Computed values

* Cd$_2$AsPTe$_6$ (Cm, No. 8), [010] axis strained uniaxially by -1.5%: r2SCAN+D4 computed smallest valence-to-conduction band gap at the same k-point 0.472 eV
* MgI$_2$O$_6$ (P2$_1$, No. 4), shear strain of +4.5% between the [010] and [001] directions: HSE06@PBE computed smallest valence-to-conduction band gap at the same k-point 4.860 eV
* ordered Al$_2$S$_{1.5}$Se$_{1.5}$ (P2/m, No. 10): r²SCAN computed smallest valence-to-conduction band gap at the same k-point 0.949 eV
* RbYCdN$_2$ (P222, No. 16), biaxial ε$_∥$ = -1.2%, (100) plane: PBE0@PBE computed smallest valence-to-conduction band gap at the same k-point 1.926 eV
* Na2VNO6 (R32), on the lattice of Na2NbNO6: PBE computed smallest valence-to-conduction band gap at the same k-point 1.963 eV
* YInSi2O7 (C2): PBEsol computed smallest valence-to-conduction band gap at the same k-point 3.621 eV
* Al$_3$As$_2$Sb (P3m1, No. 156), biaxial ε$_∥$ = -1.5%, (11$\bar{2}$0) plane: PBEsol computed smallest valence-to-conduction band gap at the same k-point 0.755 eV
* greenockite (CdS), [0001] axis strained uniaxially by -1.2%: PBE+D3 computed smallest valence-to-conduction band gap at the same k-point 1.224 eV [experimental value: unstrained CdS (P63mc): band gap 2.5 eV (298 K)]
* thortveitite-type In$_2$Si$_2$O$_7$, biaxial ε$_∥$ = -3%, (100) plane: HSE06@PBE computed smallest valence-to-conduction band gap at the same k-point 5.066 eV
* matlockite-type SrFBr (P4/nmm), -3% uniaxial strain along [110], other dimensions held: PBE+D3(BJ) computed smallest valence-to-conduction band gap at the same k-point 5.154 eV
* ordered Sn$_{0.5}$Ge$_{0.5}$Se, sheet: PBEsol+SOC computed smallest valence-to-conduction band gap at the same k-point 0.873 eV
* BaSrCaMgSi$_2$O$_8$ (P3m1, No. 156): PBE0@PBE computed smallest valence-to-conduction band gap at the same k-point 7.231 eV
* ordered In$_{0.25}$Al$_{0.75}$P$_{0.5}$As$_{0.5}$ (Pmm2, No. 25), [100] axis strained uniaxially by -1.6%: HSE06@PBE computed smallest valence-to-conduction band gap at the same k-point 1.938 eV
* YSc$_4$N$_5$ (C2/m, No. 12): PBE0 computed smallest valence-to-conduction band gap at the same k-point 2.522 eV
* ordered Rb$_{0.5}$Na$_{0.5}$PbCl$_3$ (P4/mmm, No. 123): revPBE+D3(BJ) computed smallest valence-to-conduction band gap at the same k-point 1.800 eV
* ordered SnS$_{0.6}$Se$_{1.4}$ (P3m1, No. 156): HSE06 computed smallest valence-to-conduction band gap at the same k-point 1.531 eV
* Li$_4$PCl (R$\bar{3}$m, No. 166), biaxial ε$_∥$ = -3%, (0001) plane: GW (G0W0 from PBE) computed smallest valence-to-conduction band gap at the same k-point 1.839 eV
* Hf2ZrS6 (R-3), +2.25% biaxial strain in the (0001) plane: GW (G0W0 from PBEsol) computed smallest valence-to-conduction band gap at the same k-point 2.523 eV
* Nowotny–Juza LiZnP, in the unit cell of LiZnAs: HSE06 computed smallest valence-to-conduction band gap at the same k-point 2.268 eV
* HfSiO$_4$ (F$\bar{4}$3m, No. 216), biaxial ε$_∥$ = +1%, (001) plane: HSE06@PBE computed smallest valence-to-conduction band gap at the same k-point 6.342 eV
* diamond (C), uniaxial strain ∥ [110]: -1.5%, transverse dimensions constant: GW (G0W0 from PBE) computed smallest valence-to-conduction band gap at the same k-point 7.080 eV [experimental value: unstrained C (diamond, Fd-3m): smallest direct gap 7.3 eV (298 K)]
* Ca$_2$TiSnO$_6$ (Pmm2, No. 25): GW (G0W0 from PBE) computed smallest valence-to-conduction band gap at the same k-point 4.974 eV
* ordered Ge$_{0.75}$Si$_{0.25}$O$_2$ (P2, No. 3), biaxial ε$_∥$ = -1%, (001) plane: PBEsol computed smallest valence-to-conduction band gap at the same k-point 2.779 eV
* cubic CaTiO$_3$ (Pm$\bar{3}$m, No. 221), P = 8 GPa: GLLB-SC computed smallest valence-to-conduction band gap at the same k-point 4.505 eV [experimental value: CaTiO3 (orthorhombic perovskite, Pnma) at ambient pressure: smallest direct gap 3.5 eV (Gamma-Gamma, approximate)]